Computed values

When a (131) slab of samarium gallium antimonide SmGaSb2 [C2221] is calculated with DFT (r2SCAN), the r2SCAN E_ads(CO2, molecular) is -0.93 eV.
When the (101) surface of PbCu2TeSe2 [Imm2] is calculated with DFT (r2SCAN), the r2SCAN E_ads(CO2, molecular) is -0.14 eV.
When the (001) surface of ZrMoN [P4/nmm] is calculated with DFT (r2SCAN), the r2SCAN E_ads(CO2, molecular) is -0.70 eV.
We ran DFT (r2SCAN) on a (20-1) slab of CeNiCu intermetallic [C2/m] and found that its r2SCAN E_ads(CO2, molecular) is -2.51 eV.
We ran DFT (r2SCAN) on the (110) surface of La2MgSi2 [P4/mbm] and found that its r2SCAN E_ads(CO2, molecular) is -2.64 eV.
We ran DFT (r2SCAN) on a (100) slab of tin selenide Sn5Se4 [P21/c] and found that its r2SCAN E_ads(CO2, molecular) is -0.15 eV.
When a (301) slab of copper silicide Cu8Si [I4/mmm] is calculated with DFT (r2SCAN), the r2SCAN E_ads(CO2, molecular) is -0.09 eV.
When a (121) slab of manganese nitride Mn3N4 [Pnma] is calculated with DFT (r2SCAN), the r2SCAN E_ads(CO2, molecular) is -0.42 eV.
When the (112) surface of BaPdSn3 [I4mm] is calculated with DFT (r2SCAN), the r2SCAN E_ads(CO2, molecular) is -0.44 eV.
We ran DFT (r2SCAN) on the (201) surface of Th2Cu2Sn [P4/mbm] and found that its r2SCAN E_ads(CO2, molecular) is -2.54 eV.
When a (010) slab of Cu2GeSe2S [Imm2] is calculated with DFT (r2SCAN), the r2SCAN E_ads(CO2, molecular) is -0.14 eV.
When a (010) slab of Sc5GeS5 [C2/m] is calculated with DFT (r2SCAN), the r2SCAN E_ads(CO2, molecular) is -1.06 eV.
When the (001) surface of Sc2Ni6Ge [C2/m] is calculated with DFT (r2SCAN), the r2SCAN E_ads(CO2, molecular) is -2.12 eV.
When a (11-20) slab of titanium vanadium oxide TiVO3 [R3c] is calculated with DFT (r2SCAN), the r2SCAN E_ads(CO2, molecular) is -0.91 eV.
We ran DFT (r2SCAN) on the (131) surface of MnFe2Ga3 [Cmmm] and found that its r2SCAN E_ads(CO2, molecular) is -0.06 eV.
When a (20-21) slab of strontium rhodium arsenide SrRh6As4 [P-6m2] is calculated with DFT (r2SCAN), the r2SCAN E_ads(CO2, molecular) is -1.29 eV.